Calculated properties

Formula  Symmetry  System  Theory  Computed maximum gap around the Fermi energy [eV]  Computed energy separation between the highest filled and lowest empty states [eV]
BeCd3Zn2Te6  P1  neutral Te vacancy (site 4 of 6), 24-atom cell  DFT-HSE06  1.812  1.812